Compound & System & Theory & Remark & Result \\
\hline
AlN(10-10), with one F on each top Al and one H on each top N & surface Al atom (bonded to F and 3 N, and to N of the adsorbate; 1.2 Å below the adsorbate-free surface's top heavy atom) beside intact adsorbed Hf(NMe2)4, surface concentration Γ = 1.08 nm⁻² & HSE06 ΔSCF on r²SCAN+rVV10 geometries & its lab check passed, but had no case like this; its calibration, in a metal, may not carry over & Al 2p3/2 BE (vs. E$_{vac}$ of the adsorbate-free surface, one-point calibration to experiment) 80.84 eV \\
non-crystalline HfO$_2$ carrying 6.7 fluorine atoms per nm² of surface & Al atom (bonded to 3 C, and to O of the surface) of intact adsorbed AlEt3, surface concentration Γ = 0.84 nm⁻² & HSE06 ΔSCF on r²SCAN+rVV10 geometries & its lab check passed, but had no case like this; one small patch, and a learned potential made the glass; the surface is metastable, as it has a lower form; its calibration, in a metal, may not carry over & Al 2p3/2 BE (vs. E$_{vac}$ of the adsorbate-free surface, one-point calibration to experiment) 78.05 eV \\
clean (110)-oriented RuAl surface & surface Al atom (bonded to 6 Ru and 3 Al, and to C and 2 Co of the adsorbate; level with the adsorbate-free surface's top heavy atom) beside intact adsorbed dicobalt hexacarbonyl tert-butylacetylene, surface concentration Γ = 1.00 nm⁻² & PBEsol ΔSCF on r²SCAN+rVV10 geometries & its lab check passed, but had no case like this; partly dissociated, with a bond stretched by over 18%; its calibration, in a metal, may not carry over; at best metastable, as a reacted form is lower & BE(Al 2p3/2) relative to the Fermi edge with single-line experimental calibration 72.15 eV \\
bare, unpassivated (0001) surface of the α polymorph of Al$_2$O$_3$ & surface Al atom (bonded to 3 O, and to Br of the adsorbate; 0.4 Å above the adsorbate-free surface's top heavy atom; one of 3 alike) beside intact adsorbed TiBr4, surface concentration Γ = 0.73 nm⁻² & HSE06 ΔSCF on r²SCAN+rVV10 geometries & its lab check passed, but had no case like this; partly dissociated, with a bond stretched by over 18%; its calibration, in a metal, may not carry over & Al 2p3/2 BE (vs. E$_{vac}$ of the adsorbate-free surface, one-point calibration to experiment) 78.91 eV \\
α-cristobalite SiO2(101) with 2.4 OSiMe3 and 2.4 OH per nm² & Al atom (bonded to C and 2 Cl, and to O of the surface) of intact adsorbed AlMeCl2, coverage 0.61 per nm² & PBEsol ΔSCF on r²SCAN+rVV10 geometries & its lab check passed, but had no case like this; one of several forms of this termination; its calibration, in a metal, may not carry over & Al 2p3/2 BE (vs. E$_{vac}$ of the adsorbate-free surface, one-point calibration to experiment) 79.18 eV \\
bare (111)-oriented aluminum surface & surface Al atom (bonded to 8 Al, and to F of the adsorbate; level with the adsorbate-free surface's top heavy atom) beside the adsorbed product of the step WF5* → WF4* + F* (earlier: WF6 dissociates at its bond to F), surface concentration Γ = 0.91 nm⁻² & r²SCAN ΔSCF on r²SCAN+rVV10 geometries & its lab check passed, but had no case like this; not fully relaxed in its magnetic state; may be in another magnetic state; the product may have lower forms & BE(Al 2p3/2) relative to the Fermi edge with single-line experimental calibration 73.31 eV; binding energy offset of the aluminum 2p3/2 photoemission peak from the substrate's own peak 0.66 eV; initial-state component of the Al 2p3/2 binding energy shift with respect to the substrate line 0.70 eV; final-state component of the Al 2p3/2 CLS (referenced to the substrate line) -0.04 eV \\
bare Cu(111) & Al atom (bonded to 9 Cu of the surface) of the adsorbed product of the step AlMe* → Al* + Me* (earlier: AlMe3 monomer dissociates at its bond to Me, then the fragment gives Me to the face), coverage 1.14 per nm² & PBEsol ΔSCF on r²SCAN+rVV10 geometries & its lab check passed, but had no case like this; its calibration, in a metal, may not carry over; the product may have lower forms & BE(Al 2p3/2) relative to the Fermi edge with single-line experimental calibration 72.49 eV \\
GaN(0001) with 75% OH and 25% H$_2$O on the top-layer Ga sites & Al atom (in C2H6Al; bonded to 2 C, and to 2 O of the surface) of the adsorbed product of the step O-H* + AlMe3 → O-AlMe2* + CH4, surface concentration Γ = 0.95 nm⁻² & r²SCAN ΔSCF on r²SCAN+rVV10 geometries & its lab check passed, but had no case like this; the slab has an unscreened polarization field; the surface is metastable, as it has a lower form; the slab's own field lowers the top's lines by roughly 0.2 eV against the substrate's; its calibration, in a metal, may not carry over; the product may have lower forms & Al 2p3/2 BE (vs. E$_{vac}$ of the adsorbate-free surface, one-point calibration to experiment) 78.27 eV \\
hydroxylated h-La$_2$O$_3$(0001) with 10.0 OH nm⁻² & Al atom (in C4H10AlO; bonded to O and C, and to 2 O of the surface) of the adsorbed product of the step O-H* + AlMe2(OiPr) → O-AlMe(OiPr)* + CH4, surface concentration Γ = 0.83 nm⁻² & r²SCAN ΔSCF on r²SCAN+rVV10 geometries & its lab check passed, but had no case like this; one of several forms of this termination; the surface is metastable, as it has a lower form; its calibration, in a metal, may not carry over; the product may have lower forms; a little less sure, as it converged slowly & Al 2p3/2 BE (vs. E$_{vac}$ of the adsorbate-free surface, one-point calibration to experiment) 76.80 eV \\